Relaxed structures from a DFT study of the etch step (*Ge)GeH3 + HF(g) + H2O(g) → *GeH + GeH3F(g) + H2O(g) (HF breaking the last Ge-Ge back bond, with H2O as the proton's relay) on Ge(111), with one H on each top Ge atom

They can include metastable forms, forms that only their symmetry keeps from distorting, and reference structures, such as a clean host or a free molecule. Many lattices were held, and may come from another functional. Learned potentials proposed many of the starting structures, and made any amorphous part.

A slab (1 F, 55 Ge, 23 H and 1 O atoms), relaxed in r2SCAN+rVV10 with the first 27 atoms held:
80
Lattice="11.9997 0 0 -5.9999 10.3921 0 0 0 27.5" pbc="T T F"
H 0 0 6
H 4 0 6
H 8 0 6
H -2 3.464 6
H 2 3.464 6
H 6 3.464 6
H -4 6.928 6
H 0 6.928 6
H 4 6.928 6
Ge 0 0 7.541
Ge 4 0 7.541
Ge 8 0 7.541
Ge -2 3.464 7.541
Ge 2 3.464 7.541
Ge 6 3.464 7.541
Ge -4 6.928 7.541
Ge 0 6.928 7.541
Ge 4 6.928 7.541
Ge 0 2.309 8.358
Ge 4 2.309 8.358
Ge 8 2.309 8.358
Ge -2 5.773 8.358
Ge 2 5.773 8.358
Ge 6 5.773 8.358
Ge -4 9.237 8.358
Ge 0 9.237 8.358
Ge 4 9.237 8.358
Ge -0.004 2.311 10.789
Ge 3.998 2.311 10.79
Ge 7.998 2.313 10.794
Ge -2.003 5.774 10.794
Ge 2.001 5.783 10.802
Ge 5.999 5.776 10.794
Ge -4.002 9.238 10.791
Ge 0.013 9.229 10.801
Ge 3.993 9.231 10.803
Ge 1.997 1.156 11.597
Ge 5.998 1.151 11.597
Ge 9.998 1.153 11.606
Ge 0 4.62 11.603
Ge 4 4.618 11.607
Ge 7.998 4.62 11.62
Ge -1.997 8.086 11.602
Ge 6.002 8.084 11.616
Ge 2.006 8.08 11.676
Ge 1.977 1.165 14.035
Ge 6.003 1.158 14.034
Ge 9.998 1.157 14.047
Ge -0.003 4.616 14.043
Ge 4.001 4.632 14.046
Ge -2.001 8.079 14.042
Ge 7.999 4.62 14.067
Ge 5.988 8.075 14.059
Ge 2.016 8.076 14.151
Ge 3.985 0.012 14.794
Ge -1.997 3.462 14.841
Ge 2.004 3.47 14.829
Ge 5.994 3.459 14.833
Ge -3.998 6.935 14.843
Ge 5.994 10.387 14.842
Ge 8 0.022 14.857
Ge -0.014 6.914 14.851
Ge 4.024 6.91 14.927
H 0.005 0.011 16.392
H 3.95 0.042 16.353
H 8.002 0.133 16.401
H 6.001 3.412 16.382
H -1.986 3.458 16.392
H 1.998 3.455 16.379
H -0.099 6.845 16.397
H -3.952 6.952 16.394
Ge 4.412 6.635 17.303
H 5.723 5.841 17.375
F 1.933 8.167 17.566
H -0.998 8.738 17.678
H -0.364 10.124 17.684
H 1.095 8.58 17.787
H 3.317 5.811 17.963
H 4.616 7.969 18.004
O -0.29 9.25 18.088

A slab (1 F, 55 Ge, 23 H and 1 O atoms), relaxed in r2SCAN+rVV10 with the first 27 atoms held:
80
Lattice="11.9997 0 0 -5.9999 10.3921 0 0 0 27.5" pbc="T T F"
H 0 0 6
H 4 0 6
H 8 0 6
H -2 3.464 6
H 2 3.464 6
H 6 3.464 6
H -4 6.928 6
H 0 6.928 6
H 4 6.928 6
Ge 0 0 7.541
Ge 4 0 7.541
Ge 8 0 7.541
Ge -2 3.464 7.541
Ge 2 3.464 7.541
Ge 6 3.464 7.541
Ge -4 6.928 7.541
Ge 0 6.928 7.541
Ge 4 6.928 7.541
Ge 0 2.309 8.358
Ge 4 2.309 8.358
Ge 8 2.309 8.358
Ge -2 5.773 8.358
Ge 2 5.773 8.358
Ge 6 5.773 8.358
Ge -4 9.237 8.358
Ge 0 9.237 8.358
Ge 4 9.237 8.358
Ge 0.003 2.307 10.792
Ge 4.001 2.323 10.8
Ge 8.001 2.312 10.795
Ge -2.002 5.771 10.794
Ge 2.011 5.765 10.792
Ge 5.989 5.78 10.799
Ge -4.012 9.232 10.8
Ge 0.002 9.235 10.793
Ge 4.011 9.232 10.792
Ge 2.008 1.151 11.606
Ge 6.001 1.153 11.605
Ge 10.003 1.152 11.606
Ge 0.003 4.618 11.604
Ge 7.994 4.622 11.61
Ge -2 8.083 11.603
Ge 2.007 8.077 11.587
Ge 4.004 4.624 11.656
Ge 5.996 8.077 11.652
Ge 1.999 1.154 14.047
Ge 2.134 8.003 14.022
Ge -2.015 8.079 14.048
Ge 5.997 1.166 14.053
Ge 10.039 1.156 14.053
Ge 0.013 4.584 14.05
Ge 7.998 4.621 14.054
Ge 4.001 4.744 14.108
Ge 5.899 8.024 14.101
Ge 0.039 6.932 14.725
Ge 2.018 10.352 14.726
Ge 2.04 3.467 14.828
Ge 5.981 3.482 14.829
Ge 9.995 3.463 14.841
Ge 7.973 6.937 14.83
Ge -1.996 10.389 14.827
Ge 6.02 10.353 14.836
Ge 3.993 6.943 15.265
H 0.048 6.899 16.329
H 2.056 10.351 16.327
H 0.013 0.016 16.389
H 1.97 3.44 16.382
H 6.039 3.444 16.388
H -1.991 3.456 16.394
H -3.972 6.918 16.385
H -1.987 10.382 16.382
H 1.022 7.696 17.036
H 1.874 9.08 17.043
H 3.844 4.633 17.59
O 1.605 8.291 17.616
H 5.854 6.238 17.727
H 2.431 7.766 17.92
Ge 4.618 5.664 18.385
F 3.473 7.042 18.674
H 4.828 5.284 19.85

A slab (1 F, 55 Ge, 23 H and 1 O atoms), relaxed in r2SCAN+rVV10 with the first 27 atoms held:
80
Lattice="11.9997 0 0 -5.9999 10.3921 0 0 0 27.5" pbc="T T F"
H 0 0 6
H 4 0 6
H 8 0 6
H -2 3.464 6
H 2 3.464 6
H 6 3.464 6
H -4 6.928 6
H 0 6.928 6
H 4 6.928 6
Ge 0 0 7.541
Ge 4 0 7.541
Ge 8 0 7.541
Ge -2 3.464 7.541
Ge 2 3.464 7.541
Ge 6 3.464 7.541
Ge -4 6.928 7.541
Ge 0 6.928 7.541
Ge 4 6.928 7.541
Ge 0 2.309 8.358
Ge 4 2.309 8.358
Ge 8 2.309 8.358
Ge -2 5.773 8.358
Ge 2 5.773 8.358
Ge 6 5.773 8.358
Ge -4 9.237 8.358
Ge 0 9.237 8.358
Ge 4 9.237 8.358
Ge 0.001 2.308 10.792
Ge 3.997 2.324 10.801
Ge 8.001 2.313 10.795
Ge -2.002 5.773 10.794
Ge 2.009 5.769 10.792
Ge 5.989 5.779 10.798
Ge -4.013 9.233 10.799
Ge 0.003 9.239 10.794
Ge 4.011 9.233 10.792
Ge 2.004 1.152 11.606
Ge 5.999 1.158 11.606
Ge 10.001 1.152 11.607
Ge 0.003 4.619 11.602
Ge 7.995 4.623 11.609
Ge -2 8.086 11.601
Ge 2.007 8.081 11.591
Ge 4.002 4.626 11.653
Ge 5.997 8.076 11.65
Ge 1.999 1.154 14.047
Ge 0.012 4.587 14.048
Ge 2.14 8.005 14.025
Ge -2.015 8.084 14.046
Ge 5.998 1.167 14.054
Ge 10.036 1.154 14.053
Ge 7.999 4.624 14.053
Ge 4 4.746 14.106
Ge 5.901 8.024 14.1
Ge 0.041 6.936 14.717
Ge 2.018 10.351 14.736
Ge 4.004 0 14.828
Ge 2.038 3.468 14.826
Ge 5.981 3.486 14.827
Ge 9.996 3.463 14.838
Ge 7.975 6.939 14.831
Ge 6.02 10.353 14.833
Ge 3.998 6.944 15.27
H 0.046 6.901 16.32
H 2.059 10.342 16.336
H 0.01 0.013 16.388
H 1.967 3.443 16.381
H -1.99 3.461 16.391
H 6.038 3.453 16.387
H -3.97 6.918 16.386
H -1.993 10.387 16.384
H 1.027 7.675 17.04
H 1.902 9.043 17.063
H 3.764 4.623 17.527
O 1.613 8.26 17.628
H 5.807 6.182 17.802
H 2.424 7.721 17.952
Ge 4.549 5.585 18.393
F 3.425 6.973 18.72
H 4.717 5.114 19.836

A slab (1 F, 55 Ge, 23 H and 1 O atoms), relaxed in r2SCAN+rVV10 with the first 27 atoms held:
80
Lattice="11.9997 0 0 -5.9999 10.3921 0 0 0 27.5" pbc="T T F"
H 0 0 6
H 4 0 6
H 8 0 6
H -2 3.464 6
H 2 3.464 6
H 6 3.464 6
H -4 6.928 6
H 0 6.928 6
H 4 6.928 6
Ge 0 0 7.541
Ge 4 0 7.541
Ge 8 0 7.541
Ge -2 3.464 7.541
Ge 2 3.464 7.541
Ge 6 3.464 7.541
Ge -4 6.928 7.541
Ge 0 6.928 7.541
Ge 4 6.928 7.541
Ge 0 2.309 8.358
Ge 4 2.309 8.358
Ge 8 2.309 8.358
Ge -2 5.773 8.358
Ge 2 5.773 8.358
Ge 6 5.773 8.358
Ge -4 9.237 8.358
Ge 0 9.237 8.358
Ge 4 9.237 8.358
Ge 0 2.31 10.792
Ge 4 2.315 10.797
Ge 8.002 2.308 10.792
Ge -1.998 5.773 10.792
Ge 2.006 5.78 10.803
Ge 5.997 5.771 10.797
Ge -4 9.239 10.789
Ge 0.007 9.233 10.794
Ge 3.992 9.234 10.797
Ge 2.001 1.155 11.606
Ge 6.002 1.152 11.601
Ge 10.003 1.152 11.609
Ge 0.005 4.619 11.606
Ge 4.002 4.618 11.639
Ge 8.002 4.618 11.607
Ge -1.998 8.084 11.6
Ge 1.999 8.082 11.649
Ge 6.002 8.084 11.602
Ge 6.009 1.141 14.039
Ge 2 1.154 14.047
Ge 0.001 4.623 14.046
Ge 8.012 4.618 14.05
Ge -1.994 8.082 14.038
Ge 6.004 8.085 14.04
Ge 9.999 1.149 14.051
Ge 4.004 4.621 14.093
Ge 1.998 8.084 14.104
Ge 6.019 3.445 14.825
Ge -1.989 3.458 14.832
Ge 1.993 3.459 14.843
Ge -3.993 6.932 14.823
Ge 4.014 6.942 14.845
Ge -5.996 10.39 14.837
Ge -1.997 10.39 14.825
Ge 8.005 0.006 14.863
Ge -0.009 6.922 14.854
H 8.001 0.046 16.407
H 1.963 3.439 16.394
H 6.068 3.389 16.381
H -1.986 3.462 16.384
H -3.975 6.941 16.375
H -0.074 6.891 16.398
H 4.064 6.983 16.38
H -5.987 10.384 16.387
H -1.992 10.386 16.376
H 3.919 4.49 17.531
H 6.106 5.808 17.635
O 2.078 7.931 17.813
H 1.279 7.88 18.345
Ge 4.97 5.155 18.403
H 2.761 7.508 18.356
F 4.118 6.499 19.176
H 5.443 4.29 19.563

A slab (1 F, 55 Ge, 23 H and 1 O atoms), relaxed in r2SCAN+rVV10 with the first 27 atoms held:
80
Lattice="11.9997 0 0 -5.9999 10.3921 0 0 0 27.5" pbc="T T F"
H 0 0 6
H 4 0 6
H 8 0 6
H -2 3.464 6
H 2 3.464 6
H 6 3.464 6
H -4 6.928 6
H 0 6.928 6
H 4 6.928 6
Ge 0 0 7.541
Ge 4 0 7.541
Ge 8 0 7.541
Ge -2 3.464 7.541
Ge 2 3.464 7.541
Ge 6 3.464 7.541
Ge -4 6.928 7.541
Ge 0 6.928 7.541
Ge 4 6.928 7.541
Ge 0 2.309 8.358
Ge 4 2.309 8.358
Ge 8 2.309 8.358
Ge -2 5.773 8.358
Ge 2 5.773 8.358
Ge 6 5.773 8.358
Ge -4 9.237 8.358
Ge 0 9.237 8.358
Ge 4 9.237 8.358
Ge 0 2.31 10.793
Ge 4 2.317 10.798
Ge 8.001 2.309 10.794
Ge -1.999 5.773 10.792
Ge 2.007 5.776 10.801
Ge 5.996 5.775 10.799
Ge -4 9.241 10.79
Ge 0.007 9.234 10.791
Ge 3.997 9.235 10.797
Ge 2.002 1.157 11.609
Ge 6.001 1.152 11.603
Ge 10.001 1.153 11.61
Ge 0.004 4.62 11.604
Ge 4.003 4.62 11.643
Ge 8.001 4.619 11.609
Ge -1.998 8.085 11.597
Ge 2.001 8.082 11.636
Ge 6.004 8.086 11.61
Ge 6.007 1.139 14.043
Ge 0.001 4.625 14.044
Ge -1.996 8.079 14.033
Ge 6.002 8.087 14.05
Ge 2.001 1.153 14.051
Ge 9.999 1.152 14.053
Ge 4.003 4.622 14.099
Ge 8.009 4.621 14.053
Ge 1.993 8.083 14.087
Ge 0.002 0.001 14.844
Ge 6.018 3.444 14.828
Ge -1.99 3.461 14.833
Ge 1.99 3.46 14.844
Ge -3.993 6.934 14.83
Ge -0.012 6.924 14.85
Ge 4.006 6.945 14.848
Ge -1.998 10.384 14.827
Ge 8.005 0.002 14.859
H 8.006 0.023 16.405
H 1.955 3.444 16.395
H 6.067 3.386 16.386
H -1.985 3.467 16.384
H -3.965 6.941 16.381
H -0.07 6.905 16.392
H 4.038 6.994 16.384
H -5.993 10.388 16.394
H -1.988 10.369 16.378
H 3.928 4.521 17.508
H 6.137 5.808 17.584
O 2.029 7.69 17.917
Ge 5.021 5.135 18.365
H 2.762 7.348 18.451
H 1.3 7.779 18.538
F 4.219 6.458 19.225
H 5.524 4.217 19.47

A slab (1 F, 55 Ge, 23 H and 1 O atoms), relaxed in r2SCAN+rVV10 with the first 27 atoms held:
80
Lattice="11.9997 0 0 -5.9999 10.3921 0 0 0 27.5" pbc="T T F"
H 0 0 6
H 4 0 6
H 8 0 6
H -2 3.464 6
H 2 3.464 6
H 6 3.464 6
H -4 6.928 6
H 0 6.928 6
H 4 6.928 6
Ge 0 0 7.541
Ge 4 0 7.541
Ge 8 0 7.541
Ge -2 3.464 7.541
Ge 2 3.464 7.541
Ge 6 3.464 7.541
Ge -4 6.928 7.541
Ge 0 6.928 7.541
Ge 4 6.928 7.541
Ge 0 2.309 8.358
Ge 4 2.309 8.358
Ge 8 2.309 8.358
Ge -2 5.773 8.358
Ge 2 5.773 8.358
Ge 6 5.773 8.358
Ge -4 9.237 8.358
Ge 0 9.237 8.358
Ge 4 9.237 8.358
Ge -0.001 2.311 10.793
Ge 4.001 2.31 10.795
Ge 7.998 2.305 10.79
Ge -2 5.779 10.799
Ge 1.999 5.774 10.795
Ge 5.997 5.77 10.793
Ge -3.993 9.232 10.798
Ge -0.008 9.231 10.799
Ge 3.997 9.237 10.793
Ge 6 1.149 11.609
Ge 2 1.151 11.603
Ge 10 1.153 11.609
Ge 0 4.619 11.613
Ge 3.999 4.619 11.618
Ge 8 4.613 11.599
Ge 2 8.081 11.614
Ge 6 8.082 11.6
Ge -2 8.08 11.653
Ge 2.015 1.159 14.043
Ge 8 4.605 14.035
Ge 6.004 8.07 14.042
Ge 5.997 1.148 14.051
Ge 9.989 1.155 14.053
Ge 0.001 4.62 14.054
Ge 4.004 4.617 14.064
Ge -1.996 8.08 14.111
Ge 1.997 8.077 14.058
Ge 0.007 0.001 14.801
Ge -1.998 3.464 14.838
Ge 1.998 3.463 14.844
Ge 6.008 3.457 14.84
Ge 7.997 6.901 14.835
Ge 1.995 10.386 14.848
Ge 4.001 0.008 14.863
Ge 0.011 6.918 14.87
Ge 4.005 6.93 14.856
H 0.001 0.023 16.365
H 7.997 0.003 16.397
H 3.996 0.079 16.407
H 1.998 3.446 16.394
H 6.022 3.458 16.391
H 9.995 3.462 16.388
H 7.951 6.823 16.377
H 0.057 6.892 16.414
Ge 4.119 7 17.277
F -2.062 8.114 17.617
H -4.821 9.522 17.575
H 5.533 6.591 17.722
H -2.938 8.42 17.845
H 3.881 8.424 17.783
H 3.129 6.055 17.95
H 6.953 8.136 18.184
O -4.442 8.889 18.201

A slab (1 F, 55 Ge, 23 H and 1 O atoms), relaxed in r2SCAN+rVV10 with the first 27 atoms held:
80
Lattice="11.9997 0 0 -5.9999 10.3921 0 0 0 27.5" pbc="T T F"
H 0 0 6
H 4 0 6
H 8 0 6
H -2 3.464 6
H 2 3.464 6
H 6 3.464 6
H -4 6.928 6
H 0 6.928 6
H 4 6.928 6
Ge 0 0 7.541
Ge 4 0 7.541
Ge 8 0 7.541
Ge -2 3.464 7.541
Ge 2 3.464 7.541
Ge 6 3.464 7.541
Ge -4 6.928 7.541
Ge 0 6.928 7.541
Ge 4 6.928 7.541
Ge 0 2.309 8.358
Ge 4 2.309 8.358
Ge 8 2.309 8.358
Ge -2 5.773 8.358
Ge 2 5.773 8.358
Ge 6 5.773 8.358
Ge -4 9.237 8.358
Ge 0 9.237 8.358
Ge 4 9.237 8.358
Ge 0.001 2.31 10.796
Ge 3.998 2.311 10.794
Ge 8 2.308 10.795
Ge -2 5.774 10.796
Ge 2 5.777 10.795
Ge 6.001 5.775 10.795
Ge -4 9.24 10.794
Ge 0 9.234 10.795
Ge 3.998 9.235 10.795
Ge 2.001 1.155 11.616
Ge 5.999 1.152 11.606
Ge 10.001 1.151 11.612
Ge 0.003 4.619 11.613
Ge 4 4.62 11.607
Ge 8.001 4.616 11.615
Ge -2 8.083 11.612
Ge 2.001 8.082 11.625
Ge 6.002 8.084 11.611
Ge 5.997 1.14 14.048
Ge 3.991 4.634 14.049
Ge 10.002 1.141 14.056
Ge 2 1.151 14.058
Ge 0.011 4.624 14.056
Ge 8.001 4.63 14.063
Ge -2.003 8.079 14.054
Ge 2.01 8.074 14.073
Ge 5.996 8.078 14.052
Ge -1.99 3.458 14.818
Ge 2.006 3.459 14.847
Ge 5.992 3.457 14.805
Ge -5.996 10.385 14.85
Ge -2.001 10.385 14.848
Ge -4.002 6.938 14.856
Ge -0.002 6.93 14.853
Ge 4.011 6.928 14.886
Ge 2 10.389 14.851
H 7.999 0.011 16.401
H -1.958 3.447 16.378
H 5.961 3.425 16.366
H 2.011 3.463 16.397
H -0.014 6.92 16.402
H -3.999 6.951 16.401
H -5.993 10.389 16.398
H -1.99 10.386 16.397
Ge 4.063 6.872 17.309
H 7.213 4.089 17.568
H 8.742 4.177 17.645
H 5.142 5.891 17.758
H 2.704 6.396 17.82
H 4.365 8.259 17.863
O 7.937 4.387 18.137
H 7.784 5.938 18.568
F 7.676 6.861 18.779

A slab (1 F, 55 Ge, 23 H and 1 O atoms), relaxed in r2SCAN+rVV10 with the first 27 atoms held:
80
Lattice="11.9997 0 0 -5.9999 10.3921 0 0 0 27.5" pbc="T T F"
H 0 0 6
H 4 0 6
H 8 0 6
H -2 3.464 6
H 2 3.464 6
H 6 3.464 6
H -4 6.928 6
H 0 6.928 6
H 4 6.928 6
Ge 0 0 7.541
Ge 4 0 7.541
Ge 8 0 7.541
Ge -2 3.464 7.541
Ge 2 3.464 7.541
Ge 6 3.464 7.541
Ge -4 6.928 7.541
Ge 0 6.928 7.541
Ge 4 6.928 7.541
Ge 0 2.309 8.358
Ge 4 2.309 8.358
Ge 8 2.309 8.358
Ge -2 5.773 8.358
Ge 2 5.773 8.358
Ge 6 5.773 8.358
Ge -4 9.237 8.358
Ge 0 9.237 8.358
Ge 4 9.237 8.358
Ge 0 2.31 10.795
Ge 4 2.307 10.794
Ge 8.001 2.307 10.795
Ge -2.001 5.773 10.794
Ge 2 5.775 10.795
Ge 5.998 5.775 10.796
Ge -4 9.235 10.795
Ge 0.001 9.234 10.794
Ge 4.003 9.237 10.796
Ge 2.001 1.152 11.61
Ge 6 1.151 11.609
Ge 10.002 1.153 11.615
Ge 0 4.62 11.611
Ge 4 4.615 11.612
Ge 8 4.617 11.608
Ge -1.999 8.082 11.616
Ge 2.004 8.083 11.616
Ge 6.002 8.082 11.621
Ge 1.999 1.145 14.052
Ge 6 1.143 14.052
Ge 9.998 1.151 14.059
Ge -0.011 4.624 14.053
Ge 4.001 4.639 14.056
Ge 8.011 4.623 14.05
Ge -2 8.08 14.061
Ge 2.01 8.075 14.059
Ge 5.993 8.076 14.065
Ge 1.996 3.462 14.811
Ge 6.008 3.46 14.811
Ge 10 3.458 14.849
Ge 0.005 6.93 14.849
Ge 2.002 10.385 14.849
Ge 5.999 10.388 14.849
Ge 4.002 6.934 14.895
Ge 7.999 6.927 14.852
Ge -2 10.389 14.851
H 0.009 0.004 16.399
H 4.005 0.007 16.401
H -1.996 3.464 16.398
H 1.954 3.458 16.37
H 6.06 3.458 16.37
H -3.989 6.915 16.4
H 0.003 6.922 16.398
H 2 10.391 16.398
Ge 3.995 6.748 17.314
H 3.254 3.076 17.677
H 4.784 3.055 17.722
H 2.739 5.974 17.693
H 5.246 5.971 17.704
H 3.994 8.121 17.974
O 4.001 2.977 18.284
H 3.987 4.171 19.4
F 3.98 4.918 19.99

A slab (1 F, 55 Ge, 23 H and 1 O atoms), relaxed in r2SCAN+rVV10 with the first 27 atoms held:
80
Lattice="11.9997 0 0 -5.9999 10.3921 0 0 0 27.5" pbc="T T F"
H 0 0 6
H 4 0 6
H 8 0 6
H -2 3.464 6
H 2 3.464 6
H 6 3.464 6
H -4 6.928 6
H 0 6.928 6
H 4 6.928 6
Ge 0 0 7.541
Ge 4 0 7.541
Ge 8 0 7.541
Ge -2 3.464 7.541
Ge 2 3.464 7.541
Ge 6 3.464 7.541
Ge -4 6.928 7.541
Ge 0 6.928 7.541
Ge 4 6.928 7.541
Ge 0 2.309 8.358
Ge 4 2.309 8.358
Ge 8 2.309 8.358
Ge -2 5.773 8.358
Ge 2 5.773 8.358
Ge 6 5.773 8.358
Ge -4 9.237 8.358
Ge 0 9.237 8.358
Ge 4 9.237 8.358
Ge 0.006 2.307 10.794
Ge 4 2.311 10.794
Ge 8.004 2.308 10.795
Ge -1.998 5.769 10.795
Ge 2.004 5.773 10.797
Ge 6.001 5.772 10.796
Ge -4.004 9.237 10.794
Ge -0.002 9.237 10.793
Ge 4.002 9.235 10.796
Ge 2.006 1.152 11.618
Ge 6.001 1.154 11.609
Ge 10.006 1.153 11.612
Ge 0.006 4.615 11.612
Ge 4.003 4.617 11.62
Ge 8.002 4.617 11.613
Ge -2.001 8.081 11.605
Ge 1.999 8.084 11.61
Ge 6.002 8.079 11.62
Ge -2.005 8.085 14.048
Ge 2.004 1.154 14.063
Ge 5.996 1.156 14.052
Ge 10.013 1.159 14.054
Ge 0.004 4.604 14.055
Ge 4.003 4.625 14.064
Ge 8 4.619 14.057
Ge 2.023 8.069 14.056
Ge 5.994 8.077 14.064
Ge 8.007 0 14.814
Ge -2.001 3.465 14.85
Ge -3.998 6.927 14.848
Ge 0.001 6.921 14.809
Ge 2.007 3.462 14.854
Ge 6.003 3.462 14.85
Ge 4.012 6.919 14.894
Ge -5.994 10.389 14.85
Ge -1.995 10.388 14.851
H 0.011 0.004 16.399
H 8.032 0.043 16.373
H -1.993 3.46 16.399
H 2.002 3.454 16.403
H 6.012 3.452 16.4
H -3.985 6.925 16.397
H -0.026 6.881 16.368
H -1.979 10.378 16.401
Ge 3.868 6.988 17.315
H 2.567 6.297 17.703
H 0.344 8.16 17.699
H 3.846 8.456 17.722
H 1.096 9.492 17.719
H 5.056 6.277 17.951
O 0.639 8.863 18.295
H 1.674 8.268 19.418
F 2.317 7.898 20.013
